Calculations on a (100)-oriented BaNiO2 surface in Cmcm (thickness t = 11.3 Å) with hybrid DFT (HSE06) yield a calculated minimum direct energy gap of 1.865 eV. With hybrid DFT (HSE06), we obtain for In substituting for Ge in Ag2GeS3 in Cmc21 (1 in 6) (remark: doubtful: it includes the strain energy of another functional's geometry) a substitutional energy of 0.50 eV.